Computed values

Mg2PbO4 (space group C2/m, No. 12) / MACE-MPA-0+D3(BJ) (machine-learned potential) / lowest optical phonon frequency at Γ (imaginary shown as negative): 92.76 1/cm
MgZn2SSe2 (space group Cmc2_1, No. 36) / PET-OMat-S (machine-learned potential) / lowest optical phonon frequency at Γ (imaginary shown as negative): 58.44 1/cm
TaZrAl4 (space group F-43m, No. 216) / PET-OMAD-S (machine-learned potential) / lowest optical phonon frequency at Γ (imaginary shown as negative): 122.9 1/cm
As2Se3, 2D slab, strained +1.2% along both in-plane axes / r2SCAN / lowest optical phonon frequency at Γ (imaginary shown as negative): 30.15 1/cm
WCu7 (space group I4/mmm, No. 139) / MACE-MPA-0 (machine-learned potential) / lowest optical phonon frequency at Γ (imaginary shown as negative): 64.65 1/cm
LaLi3Al2 (space group P6/mmm) / HSE12s / lowest optical phonon frequency at Γ (imaginary shown as negative): 79.48 1/cm
Zn3Mg3Se5Te (space group C2/m, No. 12) / PET-MAD-S 1.6 (machine-learned potential) / lowest optical phonon frequency at Γ (imaginary shown as negative): -45.75 1/cm
VHfCN (space group R3m) / PET-MAD-S 1.6 (machine-learned potential) / lowest optical phonon frequency at Γ (imaginary shown as negative): 156.5 1/cm
C5H5BrClN (space group Pca21) / rVV10 / lowest optical phonon frequency at Γ (imaginary shown as negative): 19.81 1/cm
HfCo5 (space group F-43m) / PET-OMat-S (machine-learned potential) / lowest optical phonon frequency at Γ (imaginary shown as negative): 101.0 1/cm
Cs2AgAuSe2 (space group P-6m2, No. 187) / WC / lowest optical phonon frequency at Γ (imaginary shown as negative): 37.47 1/cm
Ni2AuAgSn4 (space group P2/m, No. 10) / HSE06 / lowest optical phonon frequency at Γ (imaginary shown as negative): 51.77 1/cm
IrNiAg3Pt2 (space group Cm, No. 8) / SevenNet-l3i5 (machine-learned potential) / lowest optical phonon frequency at Γ (imaginary shown as negative): 45.70 1/cm
NbS2 (space group I4_1/a, No. 88) / MACE-MPA-0 (machine-learned potential) (remark: doubtful: it relaxed to a cell whose proportions differ from the given one's by over 8%) / lowest optical phonon frequency at Γ (imaginary shown as negative): 19.19 1/cm
MgMnPd6 (space group I4mm, No. 107) / PET-OMat-S (machine-learned potential) / lowest optical phonon frequency at Γ (imaginary shown as negative): 91.29 1/cm
RbPuCO5 (space group P6_3/mmc, No. 194) / MACE-MPA-0 (machine-learned potential) / lowest optical phonon frequency at Γ (imaginary shown as negative): 37.47 1/cm